A pair of substitutional tantalum (replacing copper) and interstitial oxygen atoms in Cu (Fm-3m) (108-site supercell, pair separation 4.13 Å, 1 common host neighbor, O coordinated by 6 Cu) was studied in r²SCAN, where its shortest O-Cu interatomic distance equals 1.93 Å.